Computed values

| Compound | Space group | Functional | Result |
|---|---|---|---|
| hexagonal La-Ir-Pd-Sn compound La$_3$Ir$_2$PdSn$_3$ | P$\bar{6}$2m, #189 | r2SCAN | interband ε2 (3 eV) 18; interband ε2 (5 eV) 9.6 |
| tetragonal Rh-Nb-In compound Rh$_2$NbIn | I4/mmm, #139 | r2SCAN | interband ε2 (3 eV) 24; interband ε2 (5 eV) 8.5 |
| cubic barium magnesium tin oxide Ba$_4$MgSn$_3$O$_{12}$ | Im$\bar{3}$m, #229 | r2SCAN | interband ε2 (3 eV) 0.02; interband ε2 (5 eV) 0.76 |
| triclinic Ca-Au-Al compound CaAu$_6$Al$_3$ | P1, #1 | r2SCAN | interband ε2 (0.5 eV) 147; interband ε2 (0.75 eV) 86; interband ε2 (1 eV) 57; interband ε2 (1.25 eV) 40; interband ε2 (1.5 eV) 28; interband ε2 (2 eV) 16 |
| orthorhombic Y-Ru-Pt-Al compound Y$_2$RuPtAl$_4$ | Amm2, #38 | r2SCAN | interband ε2 (0.5 eV) 72; interband ε2 (0.75 eV) 40; interband ε2 (1 eV) 33; interband ε2 (1.25 eV) 20; interband ε2 (1.5 eV) 18; interband ε2 (2 eV) 17 |
| orthorhombic tantalum gallium nitride Ta$_4$Ga$_2$N | Pbam, #55 | r2SCAN | interband ε2 (0.5 eV) 44; interband ε2 (0.75 eV) 32; interband ε2 (1 eV) 29; interband ε2 (1.25 eV) 25; interband ε2 (1.5 eV) 23; interband ε2 (2 eV) 21 |
| orthorhombic Cu-Au-Al compound CuAuAl | Ama2, #40 | r2SCAN | interband ε2 (3 eV) 15; interband ε2 (5 eV) 5.1 |
| orthorhombic La-Rh-Pt compound LaRhPt | Imma, #74 | r2SCAN | interband ε2 (3 eV) 18; interband ε2 (5 eV) 8.6 |
| SrMg12 | I4/mmm | r2SCAN | interband ε2 (0.5 eV) 152; interband ε2 (0.75 eV) 69; interband ε2 (1 eV) 54; interband ε2 (1.25 eV) 49; interband ε2 (1.5 eV) 31; interband ε2 (2 eV) 13 |
| beta-MgAgSb | - | r2SCAN | interband ε2 (0.5 eV) 3.5; interband ε2 (0.75 eV) 1.9; interband ε2 (1 eV) 2.3; interband ε2 (1.25 eV) 8.4; interband ε2 (1.5 eV) 7.1; interband ε2 (2 eV) 21 |
| rhombohedral Ca-Mg-Zn-Ga compound CaMg$_2$Zn$_2$Ga$_2$ | R$\bar{3}$m, #166 | r2SCAN | interband ε2 (3 eV) 18; interband ε2 (5 eV) 4.5 |
| Sc2Ru5GeB2 | P4/mbm | r2SCAN | interband ε2 (0.5 eV) 80; interband ε2 (0.75 eV) 46; interband ε2 (1 eV) 31; interband ε2 (1.25 eV) 19; interband ε2 (1.5 eV) 13; interband ε2 (2 eV) 13 |
| cubic Y-Rh-Bi compound YRh$_4$Bi | F$\bar{4}$3m, #216 | r2SCAN | interband ε2 (3 eV) 13; interband ε2 (5 eV) 9.5 |
| orthorhombic Sc-Pt-Zn compound ScPtZn | Cmcm, #63 | r2SCAN | interband ε2 (0.5 eV) 45; interband ε2 (0.75 eV) 35; interband ε2 (1 eV) 32; interband ε2 (1.25 eV) 24; interband ε2 (1.5 eV) 16; interband ε2 (2 eV) 11 |
| rhombohedral Y-Rh-Ir compound Y$_4$RhIr$_2$ | R$\bar{3}$m, #166 | r2SCAN | interband ε2 (0.5 eV) 31; interband ε2 (0.75 eV) 35; interband ε2 (1 eV) 36; interband ε2 (1.25 eV) 27; interband ε2 (1.5 eV) 24; interband ε2 (2 eV) 17 |
| Zr12Zn3Al | P4/mmm | r2SCAN | interband ε2 (3 eV) 15; interband ε2 (5 eV) 6.2 |
| tetragonal lanthanum bismuth antimonide LaBi$_2$Sb | P4/mmm, #123 | r²SCAN+rVV10 | interband ε2 (0.5 eV) 31; interband ε2 (0.75 eV) 40; interband ε2 (1 eV) 39; interband ε2 (1.25 eV) 38; interband ε2 (1.5 eV) 35; interband ε2 (2 eV) 24 |
| monoclinic Nb-W compound NbW$_4$ | C2/m, #12 | r2SCAN | interband ε2 (0.5 eV) 24; interband ε2 (0.75 eV) 22; interband ε2 (1 eV) 36; interband ε2 (1.25 eV) 34; interband ε2 (1.5 eV) 30; interband ε2 (2 eV) 23 |
| monoclinic Sr-Pd-Au compound SrPd$_3$Au$_9$ | C2/m, #12 | r2SCAN | interband ε2 (0.5 eV) 53; interband ε2 (0.75 eV) 44; interband ε2 (1 eV) 37; interband ε2 (1.25 eV) 25; interband ε2 (1.5 eV) 19; interband ε2 (2 eV) 14 |
| tetragonal Ta-W-Mo compound TaWMo | I4mm, #107 | r2SCAN | interband ε2 (3 eV) 23; interband ε2 (5 eV) 20 |
| monoclinic Y-Ni-Pt compound Y$_4$Ni$_3$Pt | Pm, #6 | r2SCAN | interband ε2 (0.5 eV) 43; interband ε2 (0.75 eV) 49; interband ε2 (1 eV) 35; interband ε2 (1.25 eV) 32; interband ε2 (1.5 eV) 27; interband ε2 (2 eV) 20 |
| CaCu3Ga5 | Cmcm | r2SCAN | interband ε2 (3 eV) 16; interband ε2 (5 eV) 5.6 |
| tetragonal Cr-Fe compound CrFe | P4/nmm, #129 | r2SCAN | interband ε2 (0.5 eV) 21; interband ε2 (0.75 eV) 25; interband ε2 (1 eV) 27; interband ε2 (1.25 eV) 25; interband ε2 (1.5 eV) 32; interband ε2 (2 eV) 32 |
| monoclinic Pd-Ag-Al compound Pd$_5$AgAl$_6$ | P2/m, #10 | r2SCAN | interband ε2 (0.5 eV) 20; interband ε2 (0.75 eV) 6.1; interband ε2 (1 eV) 2.8; interband ε2 (1.25 eV) 1.6; interband ε2 (1.5 eV) 1.1; interband ε2 (2 eV) 0.94 |